Computed values

PBE run on Hf₂MoN₄V [P4mm] (remark: not the ground state) finished: density = 10.76 g/cm³, mean distance to the nearest neighbour = 2.108 Å, lattice constant a = 3.131 Å, lattice constant c = 8.812 Å, mean distance from the V site to its 6 nearest neighbours = 2.192 Å
r²SCAN run on InAl2As3 [P3m1], +2.4% uniaxial strain along [0001] finished: calculated band gap = 1.14 eV
HSE06 run on ordered Hf₀.₂₅Ti₀.₇₅O₂ [C2/m], +3.6% biaxial (001) strain at constant perpendicular cell length finished: calculated band gap = 3.18 eV
PBE run on KTiSSe [Pmm2] finished: net moment = 0.25 μB/atom
PBEsol+D3(BJ) run on Al₅As₃GaP₃ [P3m1], ε_biax = +2% in the (0001) plane finished: hole mass (harmonic mean over directions) = 0.273 m_e, energy relative to the unstrained cell = 9.032 meV/atom, mean in-plane stress, positive in tension = 3.365 GPa
PBE run on Zn₃Zr [Pm3̄m] finished: elastic constant C44 = 68.24 GPa, Poisson's ratio (Hill average) = 0.295, longitudinal speed of sound in a polycrystal = 4.659 km/s, transverse speed of sound in a polycrystal = 2.512 km/s, elastic Debye temperature = 325.2 K
PBE run on BiCo₂Ti [Fm3̄m] finished: density of states within about 0.2 eV of the Fermi level = 1.318 states/eV per atom, mean Fermi velocity = 1.404 10⁵ m/s, spin polarisation near the Fermi level = -63.81 %, largest spin moment on one atom = 0.934 μB
PBE run on TlAsF6 [R-3] finished: mean electron mass = 0.91 m_e
WC run on Bi₂SZn₄ [P4/mmm] finished: density of states within about 0.2 eV of the Fermi level = 0.402 states/eV per atom
rev-vdW-DF2 run on beta-SnF2 [P212121], +2% uniaxial strain along [100] finished: energy relative to the unstrained cell = -0.117 meV/atom, uniaxial stress, positive in tension = 0.186 GPa
LDA run on NbSi₆V₂ [C222] finished: density of states within about 0.2 eV of the Fermi level = 0.519 states/eV per atom
MACE-MPA-0 (machine-learned potential) run on Ta3W3N4 [P4mm] finished: volume = 11.7 Å³/atom
SCAN run on L21 Fe₂SiV, using the MnFe₂Si cell parameters finished: net moment = 0.22 μB/atom
PBE run on SiGe [P63/mmc] finished: volume = 18.3 Å³/atom
PET-MAD-S 1.6+D3(BJ) (machine-learned potential) run on CdTeMoO6 [P-421m], +2% biaxial strain in the (001) plane, other dimensions held finished: lowest optical phonon at the zone centre (negative if imaginary) = 40.84 cm⁻¹
PBE run on ordered Al₀.₂Sc₀.₈N [R3̄m], ε_biax = +2% in the (0001) plane finished: calculated band gap = 0.16 eV